Calculated properties

the reaction Ru(dmbd)(CO)3* → Ru(CO)3* + dmbd* on Al-terminated RuAl(100), dmbd: 2,3-dimethylbutadiene
functional: RPBE//rev-vdW-DF2
remark: this method puts whole depositions too far uphill
reaction energy relative to isolated adsorbed species, without coadsorbate interactions: -2.89 eV